{"compound": "ZrSn2S6", "space_group": "C2/m", "system": "sheet, 2 layers", "method": "LDA", "ionization energy [eV]": 6.76}